Simulation summary

Within PBEsol, Al4P2AsSb [#38] is found to have an electron effective mass of 0.28 m_e.
Within SCAN, LaSH [#187] is found to have a volume of 18.3 Å³/atom.